Computed values

r2SCAN predicts that orthorhombic GaRh₅Zn₆ in Immm, orthorhombic has a resistivity–mean free path product along the worst axis of 25.6 ×10⁻¹⁶ Ω m².
r2SCAN gives orthorhombic In₃La₂Sn in Pmm2, orthorhombic a ⟨V_Bader⟩(La) of 26.4 Å^3, a ⟨V_Bader⟩(In) of 30.2 Å^3 and a ⟨V_Bader⟩(Sn) of 33.1 Å^3.
r2SCAN predicts that tetragonal InPd₁₅Sn₄ in P4/mmm, tetragonal has an absorption cross section per particle volume (C_abs/V) for a small sphere immersed in water, 400 to 700 nm of 14 μm²/μm³ and an absorption cross section per particle volume (C_abs/V) for a small sphere immersed in water, 700 to 1350 nm of 2.7 μm²/μm³.
r2SCAN predicts that Ni3Te4Se2 in C2/m has a computed band gap including spin-orbit coupling of 0.00 eV.
r2SCAN predicts that hexagonal BCePt₂ in P6₂22, hexagonal has a Drude plasma frequency of 2.26 eV, a √⟨v_F²⟩ of 3.15 ×10⁵ m/s, a ρλ of 34.0 ×10⁻¹⁶ Ω m², a smallest principal plasma frequency of 1.90 eV, a highest plasma frequency ωp in any direction of 2.86 eV and a figure of merit ρλ along the optimal transport axis of 22.6 ×10⁻¹⁶ Ω m².
r²SCAN+U+rVV10 gives Hg3VSe2F6 in C2/m a closest V–F contact distance of 1.84 angstrom and a closest Hg–Se contact distance of 2.49 angstrom.
r2SCAN gives orthorhombic AlLaSi₂ in Pnma, orthorhombic a resistivity–mean free path product along the worst axis of 37.8 ×10⁻¹⁶ Ω m².
r²SCAN+rVV10 predicts that orthorhombic Ba₃Pt₄Sb₄ in Immm, orthorhombic has an average Ba Bader charge of 1.33 e, an average Pt Bader charge of -1.04 e and an average Sb Bader charge of 0.05 e.